DFT results

Within RPBE on rescaled r2SCAN geometries, a substrate-free layer, 1.23 nm thick, parallel to the (100) plane of dinickel silicide (Ni2Si) in Pnma, No. 62 (30-layer slab, Ni-terminated on both sides, outermost Ni–Ni interlayer spacing 0.63 Å before relaxation, transport along [010] at 300 K) (remark: not checked against measurements) is found to have a ballistic conductance per width (Fermi level shifted by -0.2 eV) of 10.6 G₀/nm, a ballistic conductance per width (Fermi level shifted by -0.1 eV) of 10.2 G₀/nm, a ballistic conductance per width (Fermi level shifted by +0.1 eV) of 6.79 G₀/nm and a ballistic conductance per width (Fermi level shifted by +0.2 eV) of 6.62 G₀/nm.

CH3 on the Ru(10-15) surface at a 2,3-dimethyl-1,3-butadiene precoverage of 1.2 molecules nm⁻² (1.69 nm² cell, dmbd: 2,3-dimethylbutadiene) was studied in r2SCAN+rVV10//rev-vdW-DF2 (remark: the same calculation in rev-vdW-DF2 missed its lab check on clean surfaces; the clean surface's cell may differ in width), where its change in adsorption energy from the clean surface (positive if weaker) equals -0.01 eV.

Within RPBE on r2SCAN geometries, solute Li atoms in tantalum nitride (TaN) in P-6m2, No. 187 (Δμi ≤ 0 and vacancy E_f ≥ 0 as the only bounds on the rich limits, no limits from other compounds) (remark: the same calculation in r2SCAN missed its lab check; a structure wasn't relaxed in its final electronic state; this route is in doubt) is found to have an equilibrium activation energy of diffusion by Ta vacancies, from its most stable site (Ta-rich) of 4.96 eV and an equilibrium activation energy of diffusion by Ta vacancies, from its most stable site (N-rich) of 3.07 eV.

Within HSE06, the Mg–Si complex (Mg_Si–Si_C) in 4H-silicon carbide in P63mc, No. 186 (4H polytype, charge +1, spin 1/2, on the hexagonal site of Si and the quasi-cubic site of C, about Cs symmetry, nucleus: Si with 3 C at 1.87 to 1.90 Å and 1 Si at 2.30 Å, 2.3 Å from the atom with the most spin) (remark: this charge is never the stable one) is found to have a net spin on the atom (in its Voronoi cell) of 0.008 electrons, a net s spin on the atom (in its PAW sphere) of -0.001 electrons, a net p spin on the atom (in its PAW sphere) of -0.003 electrons and a net d spin on the atom (in its PAW sphere) of 0.003 electrons.

The La–Ti complex (La_Hf–Ti_Hf) in hafnium silicate (HfSiO4) in I41/amd, No. 141 (charge +1, spin 1, about C1 symmetry, nucleus: Si with 4 O at 1.60 to 1.64 Å, 1.64 Å from the atom with the most spin) was studied in DD-PBE0 on HSE06 geometries, where its net spin on the atom (in its Voronoi cell) equals -0.008 electrons.

Within optB86b-vdW on r2SCAN geometries, Na diffusing by the vacancy mechanism in palladium silicide (Pd2Si) in P-62m, No. 189 (replacing palladium, with a palladium-site vacancy as its partner) (remark: the same calculation in r2SCAN missed its lab check) is found to have an activation energy of diffusion at a fixed vacancy concentration of 1.12 eV.

Within rev-vdW-DF2, the band of the torsion of OH bonded to Mo (one mode per cell) at the reacting site before the step O-MoCl3(OH)* + H2O → O-MoCl2(OH)2* + HCl (earlier: MoCl5 binds at O-H and loses Cl as HCl, then H2O replaces the grafted group's Cl with OH, releasing HCl) on α-cristobalite SiO2(101) surface with 4.9 single silanol groups per nm² (A_cell = 1.6 nm²) (remark: not checked against measurements; less sure, as it couples to atoms that were held) is found to have an infrared intensity (per cell, field normal to the surface) of 53 km/mol.

Within r2SCAN+rVV10, a wurtzite AlN(0001) thin-film capacitor with its top and bottom W(110) electrodes shorted together (8 cation planes thick, bcc W strained to fit the film, abrupt single-domain model, polarized from bottom to top, with one N vacancy in the layer of cation plane 4 from the bottom, one per 42 Å², neutral cell, planes counted from the interface that the polarization points away from) (remark: not checked against measurements) is found to have a density of states at the Fermi level in cation plane 7 of 0.0038 per eV per cation and a density of states at the Fermi level in cation plane 8 of 0.019 per eV per cation.

Within r2SCAN+rVV10, HfO2:(Ba,Nb) in the polar Pca2₁ phase, on 3.12% and 6.25% of cation sites respectively (fully relaxed at zero stress, one Hf29Nb2BaO64 special quasirandom structure, uniform switching path that exchanges the polar and spacer layers) (remark: this method missed its lab check; another path to the same state is lower; real films switch at far lower fields) is found to have an intrinsic coercive field from the path's steepest slope (forward) of 14.0 MV/cm and an intrinsic coercive field from the path's steepest slope (backward) of 11.9 MV/cm.

Within r²SCAN, the Hf_Si substitutional defect near the interface of Hf0.5Zr0.5O2(100) in its orthorhombic phase on amorphous SiO2 (interface 2, depth 1.2 Å into a-SiO2, 4 oxygen neighbors) (remark: one site in one model; a metastable level in HSE06; its rebonding leaves an atom further out short of a bond; involves a charge at which the stack's own anions bond to each other; the same calculation in HSE06 missed its lab check) is found to have a transition level above valence band of orthorhombic Hf0.5Zr0.5O2 (+2/+1) of 0.46 eV.

a bilayer of BiTeI (Te-Bi-I from the bottom) on BiTeI (I-Bi-Te from the bottom) midway between AcB CbA and AcB AcB stacking (stacking sequence read from the bottom up, capital letters denote anions) was studied in optB86b-vdW (remark: not checked against measurements; sensitive to the choice of valence shells), where its energy relative to AcB CbA stacking equals 13.66 meV per unit cell and its interlayer spacing between the facing atomic planes equals 3.254 Å.

The reaction Zn(C2H5)2(g) → ZnC2H5* + C2H5* (dissociative adsorption; ZnC2H5 goes to the As atom and C2H5 to the In atom) at two bonded surface atoms (bare In and bare As) on clean (110) face of InAs (lateral cell area of 1.57 nm²) was studied in transition-state theory on ωB97M-V//r2SCAN+rVV10 (remark: r2SCAN+rVV10 missed its lab check on barriers), where its log10 of the rate constant of crossing the barrier in s⁻¹ (from the adsorbed state, 400 °C) equals 9.2, its log10 of the rate constant of crossing the barrier in s⁻¹ (from the adsorbed state, 550 °C) equals 9.8 and its log10 of the rate constant of crossing the barrier in s⁻¹ (from the adsorbed state, 700 °C) equals 10.1.

Within r2SCAN+rVV10//rev-vdW-DF2, cleavage of SiH2I2* into SiHI2* + H* on a NbSi2(10-12) slab terminated by Si and pre-covered by 7.8 CH3 per nm² (lateral cell area: 1.53 nm²) (remark: not checked against measurements; the surface itself rearranges; an adsorbed state may be short-lived; it may split as it lands; the layer rearranges into a higher form than its reference, and a lower one may exist; an adsorbate has partly split; may include a further rebuilding of the surface) is found to have a reaction energy (each species adsorbed separately) of -0.53 eV.

The Mg–vacancy complex (Mg_Al–v_O) in α-aluminum oxide (total magnetic moment 0 μB for q = +1 and 1 μB for q = 0) was studied in DD-r2SCAN, where its mass-weighted displacement ΔQ between the charge states (+1/0) equals 1.81 amu^½ Å and its largest displacement of an atom between the charge states (+1/0) equals 0.20 Å.

Within PBEsol ΔSCF on r2SCAN+rVV10 geometries, a Ti atom (bonded to 4 N, and to 2 Si of the surface) of intact adsorbed Ti(NMe2)4 on pristine (001) facet of C54-type TiSi2 (surface coverage 0.64 nm⁻²) (remark: its lab check passed, but had no case like this; the thin slab distorts; the surface is metastable, as it has a lower form; partly dissociated, with a bond stretched by over 18%; less sure for a transition metal in a compound) is found to have a core-level Ti 2p3/2 binding-energy shift (relative to the substrate's own line) of 1.58 eV.

Within r²SCAN, an O atom (bonded to 2 In and 2 Ga; 2.46 Å from the defect) at interstitial H (charge -1; as H on metal; nearest metals Ga at 1.9 Å, Ga at 2.0 Å, In at 2.0 Å, Zn at 2.6 Å and In at 3.3 Å) in amorphous In-Ga-Zn oxide (In:Ga:Zn = 2:3:1) (remark: not checked against measurements; a learned potential made the glass; usually not the lowest form at this charge; without the cell's charged background, about 0.2 eV higher per unit of positive charge; with the core hole its sign may differ) is found to have an initial-state O 1s binding-energy shift (relative to its element's mean in the defect-free film) of 0.46 eV and an initial-state O 1s binding-energy shift (relative to the same atom without the defect) of -0.30 eV.

a short-circuited Zr(0001)/wurtzite Zn0.67Mg0.33O(0001)/Zr(0001) capacitor (8-cation-layer film, minority cations ordered in zigzag chains, hcp-Zr electrodes strained to the film lattice, monodomain) was studied in r2SCAN+rVV10 (remark: not checked against measurements), where its mean out-of-plane polar cation-anion offset in the bulk equals 0.61 Å.

Mo(N(CH3)2)4 adsorbed on Mo(321) pre-covered by 5.4 Al atoms nm⁻² (lateral cell area: 1.67 nm²) was studied in RPBE//rev-vdW-DF2 (remark: the same calculation in rev-vdW-DF2 missed its lab check on clean surfaces; an adsorbed state may be short-lived; the clean surface was searched harder than the layer), where its change in adsorption energy from the clean surface (positive if weaker) equals 1.32 eV.

A Ga atom (bonded to 4 O; 2.96 Å from the defect) at interstitial H (charge -1; as H on metal; nearest metals Ga at 1.6 Å, Ga at 2.5 Å, Ga at 2.9 Å, Ga at 3.0 Å and Ga at 3.2 Å) in a-GaZnO (Ga:Zn = 2:1) was studied in r²SCAN (remark: not checked against measurements; a learned potential made the glass; usually not the lowest form at this charge; without the cell's charged background, about 0.2 eV higher per unit of positive charge; with the core hole its sign may differ), where its initial-state Ga 1s binding-energy shift (relative to its element's mean in the defect-free film) equals 0.34 eV and its initial-state Ga 1s binding-energy shift (relative to the same atom without the defect) equals 0.03 eV.

Within rev-vdW-DF2, the reaction Hf(cyclo[CCHCHCHCH])(NH)* → Hf(NH)* + cyclo[CCHCHCHCH]* on Hf/N-terminated HfN(100) (remark: a much lower path may exist; DFT didn't follow the whole path; the saddle is mainly another motion than the bond's breaking) is found to have a Hf-C distance in the transition state (breaking bond) of 2.58 Å, a magnitude of the transition state's imaginary frequency (rigid slab) of 79 cm-1, a net Bader charge on the adsorbate in the transition state of -1.40 e and a zero-point correction to the forward barrier of -0.11 eV.

H⁺ dissociation from aqueous [Sb(HO2)(OH)5]⁻ to form [Sb(O2)(OH)5]²⁻ (ligand, in any protonation state: peroxide) was studied in ωB97M-V/SMD//B3LYP-D4 with 12 explicit outer waters (remark: this method missed its lab check; the method's mean absolute error on like measurements is 1.6 log units), where its pKa at 25 °C equals 14.1 and its standard Gibbs energy of reaction at 25 °C equals 80.4 kJ/mol.

The Ba–Ta complex (Ba_Hf–Ta_Hf) in baddeleyite-type hafnia (charge 0, spin 1/2, about C1 symmetry, nucleus: O with 2 Hf at 2.00 to 2.06 Å, 1 O at 2.04 Å and 1 Ba at 2.45 Å, 2.04 Å from the atom with the most spin) was studied in HSE06 (remark: this charge is never the stable one), where its net p spin on the atom (in its PAW sphere) equals 0.378 electrons.

A surface Si atom (bonded to 3 Co and 3 Si, and to Cl and Mo of the adsorbate; 0.1 Å below the adsorbate-free surface's top heavy atom) beside intact adsorbed MoOCl4 on CoSi2(111) (bare, Si-Co-Si termination) (surface coverage 0.91 nm⁻²) was studied in RPBE ΔSCF on r2SCAN+rVV10 geometries (remark: its lab check passed, but had no case like this; partly dissociated, with a bond stretched by over 18%; at best metastable, as a reacted form is lower), where its core-level Si 2p3/2 binding energy (from the Fermi level, calibrated to one measured line) equals 99.41 eV and its core-level Si 2p3/2 binding-energy shift (relative to the substrate's own line) equals -0.09 eV.

the product complex of the gas-phase abstraction Cu(iPr-amd) + O → Cu(CH3CH(CH3)NC(CH3)NC(CH3)CH3) + OH (triplet; iPr-amd: N,N'-diisopropylacetamidinate) was studied in r2SCAN-D4//ωB97X-D3(BJ) (remark: not checked against measurements), where its enthalpy at 298 K relative to the separated reactants equals -417.4 kJ/mol.

interstitial Sn in Si-rich a-SiN:H (13 at.% H) (0 charge state, average over supercells) was studied in PBEsol on r2SCAN geometries (remark: not checked against measurements; the glass is a bond-switching model; a lower path may be missing), where its barrier to migrate 10 Å from its lowest site equals 4.09 eV.

Within optB88-vdW on rev-vdW-DF2 geometries, an ordered monolayer of the phosphonic acid C12H11O3P (R-PO(OH)2 → RPO3H* + H*, R = biphenyl-4-yl, H* on a surface anion) on rutile TiO2, clean (110) surface (5.23 × 10¹⁴ molecules/cm², 2 per cell) (remark: this kind of calculation missed its lab check; sensitive to the slab's thickness; such changes were mostly too negative; not every molecule is bonded to the surface; protons moved, so the layer isn't quite the equation's product) is found to have a change in work function on coating (the step in the vacuum level, with no band bending) of -1.79 eV.

Within r2SCAN+rVV10, the etch step COF2(g) → COF (on 1 Al and 1 N) + F (on 1 Al), with the surface's Al-N formed, and Al-N parted (COF2 breaking its C-F bond) on clean AlN(10-10) surface (0.93 nm² slab model) (remark: crowded by its periodic images; charges from the smooth valence density) is found to have a total Bader charge of the atoms that came from the gas (with the products adsorbed) of -0.68 e.

Within r²SCAN, one impact of a neutral 50 eV Ar atom on clean Si(100) (p(2×2), buckled dimers) (normal incidence, b = 1.31 Å and 0.90 Å to Si atoms at 0.7 Å and 1.4 Å below the top respectively, Ts = 0 K) (remark: not checked against measurements; the slab is thin for this impact; not converged with the k-mesh; one trajectory, not a mean) is found to have a lasting energy change (of the relaxed slab and whatever left it, at rest, over the untouched slab and the free projectile) of 8.06 eV.

polar orthorhombic (Pca21) ZrO2 with Tb on 18.8% of the cation sites and compensating vacancies on 4.69% of the O sites (stress-free, one quasi-random Zr26Tb6O61 cell) was studied in r²SCAN (remark: not checked against measurements; the polar phase is strongly distorted; a more distorted form of the stress-free polar phase is lower), where its Hill bulk modulus equals 189 GPa and its Hill shear modulus equals 79 GPa.

A Tc substitutional on Zn in wurtzite ZnO in P63mc (charge +2, spin 1/2, about Cs symmetry, nucleus: O with 3 Zn at 1.95 to 1.97 Å and 1 Tc at 2.15 Å, 2.15 Å from the atom with the most spin) was studied in r2SCAN on HSE06 geometries (remark: the ground state is unsure), where its quadrupole coupling eQVzz/h of ¹⁷O equals 0.56 MHz and its net spin on the atom (in its Voronoi cell) equals 0.013 electrons.

A C atom (bonded to H, 2 C and Ru, and to W of the surface) of intact adsorbed (2,4-dimethylpentadienyl)(ethylcyclopentadienyl)ruthenium on pristine tungsten (110) substrate (surface coverage 0.88 nm⁻²) was studied in RPBE ΔSCF on r2SCAN+rVV10 geometries (remark: its lab check passed, but had no case like this; partly dissociated, with a bond stretched by over 18%), where its core-level C 1s binding energy (from the Fermi level, calibrated to one measured line) equals 284.83 eV.

N on As's site next to Si on Ga's site in zinc-blende GaAs in F-43m (in its lowest form at each charge) was studied in HSE06 (remark: the pair may not be bound), where its relaxation volume (charge +1, Fermi level at the valence band top) equals -33.1 Å³, its relaxation volume (charge +1, Fermi level at the conduction band bottom) equals -14.2 Å³, its slope of the formation energy with tensile biaxial strain in the (001) plane (charge +1, Fermi level at the valence band top) equals 171 meV/%, its slope of the formation energy with tensile strain under uniaxial stress along [110] (charge +1, Fermi level at the valence band top, minimum over orientations) equals 77 meV/% and its slope of the formation energy with tensile strain under uniaxial stress along [110] (charge +1, Fermi level at the valence band top, maximum over orientations) equals 90 meV/%.